## neutral B atom interacting with a neutral Fe atom in vacuum, lowest electronic state found, the interaction energy over the bare nuclei's repulsion
scalar-relativistic r2SCAN results
remark: not checked against measurements
screening function (0.1 Å apart): 0.499
screening function (0.125 Å apart): 0.436
screening function (0.15 Å apart): 0.383
screening function (0.2 Å apart): 0.295
screening function (0.25 Å apart): 0.227
screening function (0.3 Å apart): 0.177

## neutral B atom interacting with a neutral Ta atom in vacuum, lowest electronic state found, the interaction energy over the bare nuclei's repulsion
scalar-relativistic r2SCAN results
remark: not checked against measurements; lacks spin-orbit coupling, which matters here
screening function (1.3 Å apart): 0.00170
screening function (1.4 Å apart): 0.000790
screening function (1.5 Å apart): 8.41e-05
screening function (1.6 Å apart): -0.000425
screening function (1.8 Å apart): -0.00103

## neutral He atom interacting with a neutral Sr atom in vacuum, lowest electronic state found, the interaction energy over the bare nuclei's repulsion
scalar-relativistic r2SCAN results
remark: not checked against measurements
screening function (2.2 Å apart): 0.00123
screening function (2.4 Å apart): 0.000957
screening function (2.6 Å apart): 0.000781
screening function (2.8 Å apart): 0.000646
screening function (3 Å apart): 0.000530
screening function (3.25 Å apart): 0.000405

## neutral Se atom interacting with a neutral Ba atom in vacuum, lowest electronic state found, the interaction energy over the bare nuclei's repulsion
scalar-relativistic r2SCAN results
remark: not checked against measurements
screening function (0.3 Å apart): 0.120
screening function (0.35 Å apart): 0.0955
screening function (0.4 Å apart): 0.0751
screening function (0.45 Å apart): 0.0597
screening function (0.5 Å apart): 0.0486
screening function (0.6 Å apart): 0.0335

## neutral Ne atom interacting with a neutral Mg atom in vacuum, lowest electronic state found, the interaction energy over the bare nuclei's repulsion
scalar-relativistic r2SCAN results
remark: not checked against measurements
screening function (0.8 Å apart): 0.0418
screening function (0.9 Å apart): 0.0284
screening function (1 Å apart): 0.0190
screening function (1.1 Å apart): 0.0126
screening function (1.2 Å apart): 0.00847
screening function (1.3 Å apart): 0.00575

## neutral Rb atom interacting with a neutral Pb atom in vacuum, lowest electronic state found, the interaction energy over the bare nuclei's repulsion
scalar-relativistic r2SCAN results
remark: not checked against measurements
screening function (0.35 Å apart): 0.0827
screening function (0.4 Å apart): 0.0653
screening function (0.45 Å apart): 0.0517
screening function (0.5 Å apart): 0.0410
screening function (0.6 Å apart): 0.0269
screening function (0.7 Å apart): 0.0185

## neutral Sr atom interacting with a neutral Ru atom in vacuum, lowest electronic state found, the interaction energy over the bare nuclei's repulsion
scalar-relativistic r2SCAN results
remark: not checked against measurements
screening function (0.3 Å apart): 0.126
screening function (0.35 Å apart): 0.0993
screening function (0.45 Å apart): 0.0641
screening function (0.5 Å apart): 0.0510
screening function (0.6 Å apart): 0.0340
screening function (0.7 Å apart): 0.0238

## neutral Al atom interacting with a neutral Ge atom in vacuum, lowest electronic state found, the interaction energy over the bare nuclei's repulsion
scalar-relativistic r2SCAN results
remark: not checked against measurements
screening function (1.8 Å apart): 0.000224
screening function (2 Å apart): -0.000440
screening function (2.2 Å apart): -0.000861